First-principles data

Calculations on orthorhombic ordered Ta₀.₅Nb₀.₅As₀.₅P₀.₅ (Imm2) (at 7.5 GPa) with DFT-PBE yield a near-Fermi-level density of states (DOS, window half-width ≈ 0.2 eV) of 0.161 states/eV per atom.